We ran r2SCAN ΔSCF on a Si_{Hf}-O_{i} pair in monoclinic hafnium oxide (charge -2, on the O site with 3 Hf at 2.04 to 2.14 Å, atom: Hf with 8 O at 2.04 to 2.34 Å, 1.9 Å from the defect) (remark: such values missed their lab check, which had only other elements; the frozen core may make Hf's shifts 10 to 20% too large) and found that its core-level Hf 4f binding-energy shift (relative to the perfect crystal) is -0.52 eV, its initial-state part of the Hf 4f shift (relative to the perfect crystal) is -0.45 eV and its final-state (screening) part of the Hf 4f shift (relative to the perfect crystal) is -0.07 eV.